According to rev-vdW-DF2, loss of one Br atom from adsorbed CH3Br to the surface, forming CH3* and Br*, on Si-terminated Mo5Si3(110) has a C-Br bond length in the transition state (breaking bond) of 2.85 Å, a TS imaginary mode frequency with a frozen slab (absolute value) of 91 cm⁻¹, a net charge on the adsorbate at the saddle point (Bader partitioning) of -0.37 e and a ZPE difference between transition state and initial state of -0.12 eV.